A Zn atom (with a share of the trapped electrons; neighbours O at 1.91, 1.94 and 1.94 Å; nearest metal Zn at 2.42 Å; 3.64 Å from the defect) at interstitial H (charge -1; as a hydroxyl; nearest metals In at 2.7 Å, In at 2.8 Å, Ga at 3.2 Å, In at 3.5 Å and Zn at 3.5 Å) in amorphous InGaZnO4 generated with a cooling rate of 270 K/ps was studied in LAK ΔSCF on r2SCAN geometries (remark: not checked against measurements; a learned potential made the glass; it may ionize in a larger cell; metals trap two of the electrons, and in HSE06 such forms are almost never as stable as charge +1; without the cell's charged background, about 0.2 eV higher per unit of positive charge), where its Zn 2p core-level shift (CLS) from the mean Zn binding energy in the pristine film equals -0.72 eV.
A Zn atom (neighbours O at 1.87, 2.06, 2.20 and 2.20 Å; H at 1.90 Å; nearest metal Ga at 2.85 Å; 1.9 Å from the defect) at an O vacancy holding two H (charge 0; as two H on metals; the missing O was bonded to 2 In and 2 Zn; nearest metals Zn at 2.0 Å, In at 2.1 Å, In at 2.2 Å, Zn at 2.5 Å and Zn at 3.4 Å) in amorphous 2:1:1 indium-gallium-zinc oxide was studied in r2SCAN ΔSCF (remark: not checked against measurements; a learned potential made the glass), where its Zn 2p core-level shift (CLS) from the mean Zn binding energy in the pristine film equals 0.54 eV.